Computed values

At the r²SCAN on HSE06 geometries level, Ru$_{\mathrm{Ge}}$ in argutite (GeO$_{2}$) (charge +1, spin 3/2, about D2h symmetry, nucleus: Ru with 6 O at 1.91 to 1.94 Å, part of the defect and with the most spin) (remark: transition-metal guests' couplings missed their lab check; the orbital term is left out, and may be large) shows an A$_{iso}$(¹⁰¹Ru) of 60.5 MHz and a dipolar hyperfine coupling T of ruthenium-101 (A∥ = a$_{iso}$ + 2T) of -1.51 MHz.
According to PBEsol on HSE06 geometries, Ru$_{\mathrm{In}}$ in bixbyite In$_{2}$O$_{3}$ (charge +1, spin 1, on the In site with 6 O at a mean 2.18 Å, about Ci symmetry, nucleus: Ru with 6 O at 1.97 to 2.05 Å, part of the defect and with the most spin) (remark: transition-metal guests' couplings missed their lab check; the orbital term is left out, and may be large) has an A$_{iso}$(¹⁰¹Ru) of 47.6 MHz and a dipolar hyperfine coupling T of ruthenium-101 (A∥ = a$_{iso}$ + 2T) of -16.4 MHz.